Simulation summary

At the DFT (r2SCAN) level, CaTh(PO4)2 [Pnma] shows a shear elastic modulus of 44 GPa and an E of 115 GPa.
At the DFT (r2SCAN) level, Ru3Nb5O16 [P-42_1m] shows a shear elastic modulus of 96 GPa and an E of 255 GPa.